First-principles data

| Crystal | Symmetry | System | Method | Remark | Result |
|---|---|---|---|---|---|
| Ir-Bi compound IrBi₃ | Im3̄, #204 | - | r²SCAN | - | D(E) averaged from about 0.4 eV below to about 0.4 eV above EF 0.294 states/eV per atom; shear modulus (VRH average) 46.81 GPa; VRH Young's modulus 118.7 GPa; elastic stiffness constant C11 166.6 GPa; elastic stiffness constant C12 44.58 GPa; elastic stiffness constant C44 39.17 GPa |
| Ni7Al2Ge2 | P-6m2 | - | PBE | - | D(E) averaged from about 0.4 eV below to about 0.4 eV above EF 0.560 states/eV per atom |
| Ir-Pt-Al compound IrPt₄Al₇ | P2/m, #10 | - | PBEsol | - | D(E) averaged from about 0.4 eV below to about 0.4 eV above EF 0.321 states/eV per atom |
| Au-Cu-Ga compound AuCu₉Ga₂ | P3m1, #156 | (0001) in-plane biaxial strain of +1.6% | PBE+D3(BJ) | doubtful | D(E) averaged from about 0.4 eV below to about 0.4 eV above EF 0.323 states/eV per atom |